First-principles data

[LAK on r2SCAN geometries] amorphous InGaZnO4 (cooled at 3 K/ps), In atom (bonded to 6 O; 3.92 Å from the defect) (the higher in coupling of 2 such) at an O vacancy holding one H (charge +1; as H on metal; the missing O was bonded to 2 In and 1 Ga; nearest metals Ga at 1.8 Å, In at 2.0 Å, In at 2.4 Å, Zn at 3.2 Å and Zn at 3.3 Å) (remark: such values missed their lab check, which had only other elements; a learned potential made the glass): ¹¹⁵In C_Q = 229 MHz